Computed values

At the GGA-PBE level, NaBiTe$_{2}$ (space group P3m1) shows a D$_{calc}$ of 4.823 g/cm^3, an average distance from each atom to its closest neighbor of 2.970 angstrom, a length of lattice vector a of 5.336 angstrom, a c lattice constant of 6.802 angstrom and a mean distance between the sodium site and the 4 closest atoms of 3.142 angstrom.